{"compound": "α-cristobalite SiO2(101) with 4.9 single silanols per nm²", "system": "band of the Si-O stretch of OH bonded to Si (mixed with the motion of the slab's own bonds; the lower in wavenumber of 2 such; one mode per cell) at the reacting site after the step O-H* + Mo(NtBu)2(NMe2)2 → O-Mo(NtBu)2(NMe2)* + HNMe2, 1.6 nm² cell", "method": "GGA-PBEsol", "remark": "not checked against measurements; the product may have lower forms", "IR band intensity per simulation cell (electric field along the surface normal) [km/mol]": 9.3}
{"compound": "bare Si(100), with buckled dimers (p(2×2))", "system": "band of the skeletal bend at N bonded to two C, Hf and Si (mixed with the skeletal bend at Si bonded to N and three Si; Hf-N stretch of N bonded to two C, Hf and Si; one mode per cell) at the reacting site after the step Hf(NEtMe)4 → Hf(NEtMe)3* + NEtMe*, 1.2 nm² cell", "method": "GGA-PBEsol", "remark": "not checked against measurements; the product may have lower forms; rough, from few k-points", "IR band intensity per simulation cell (sum over both field directions parallel to the surface) [km/mol]": 81}
{"compound": "hydroxylated β-Ga2O3(010) surface with 5.8 terminal and 5.8 bridging OH groups per nm²", "system": "band of the antisymmetric Ga-O stretch of OH bonded to two Ga (mixed with the skeletal bend at OH bonded to two Ga; Ga-O stretch of OH bonded to Ga; 8 modes per cell), 1.4 nm² cell", "method": "GGA-PBEsol", "remark": "not checked against measurements; less sure, as it couples to atoms that were held; rough, from few k-points", "IR band intensity per simulation cell (sum over both field directions parallel to the surface) [km/mol]": 1400}
{"compound": "β-Si3N4(0001) with NH2 and NH coverages of 6.0 and 6.0 nm⁻²", "system": "band of the Si-N stretch of NH2 bonded to Si (mixed with the motion of the slab's own bonds; 2 modes per cell) at the reacting site before the step N-H* + HfCp(NMe2)3 → N-Hf(C5H5)(NMe2)2* + HNMe2, 1.5 nm² cell", "method": "GGA-PBEsol", "remark": "not checked against measurements", "IR band intensity per simulation cell (electric field along the surface normal) [km/mol]": 36}
{"compound": "otherwise H-covered Si0.5Ge0.5(001)-2×1", "system": "band of the antisymmetric deformation of SiH3 bonded to Si (4 modes per cell) at the reacting site after the step Si2H6(g) → SiH3* + SiH3* (at the two atoms of one dimer (bare Si and bare Si)), 2.5 nm² cell", "method": "r2SCAN+rVV10", "remark": "not checked against measurements; this method's intensities are noisy on Si and Ge, and weak ones by twofold or more; the product may have lower forms", "IR band intensity per simulation cell (electric field along the surface normal) [km/mol]": 4.3}
{"compound": "hydroxylated α-Al2O3(0001), with 15.3 bridging OH per nm²", "system": "band of the O-H stretch of OH bonded to two Al (the higher in wavenumber of 2 such; 3 modes per cell) at the reacting site before the step O-H* + SiCl4 → O-SiCl3* + HCl, 1.4 nm² cell", "method": "r2SCAN+rVV10", "remark": "not checked against measurements", "IR band intensity per simulation cell (electric field along the surface normal) [km/mol]": 37}
{"compound": "clean (0001) surface of cobalt", "system": "band of the scissor of CH2 bonded to C and S (one mode per cell) at the reacting site after the step EtSH → SEt* + H* (EtSH dissociates at a bond to H), 0.8 nm² cell", "method": "rev-vdW-DF2", "remark": "not checked against measurements; the product may have lower forms", "IR band intensity per simulation cell (electric field along the surface normal) [km/mol]": 1.0}
{"compound": "Ge(100)-(2×1), with one H on each dimer atom", "system": "band of the Ge-H stretch of GeH bonded to three Ge (one mode per cell) at the reacting site after the step Ge-H* + HfCl4 → Ge-HfCl3* + HCl, 1.3 nm² cell", "method": "GGA-PBEsol", "remark": "not checked against measurements; the product may have lower forms; rough, from few k-points", "IR band intensity per simulation cell (sum over both field directions parallel to the surface) [km/mol]": 23}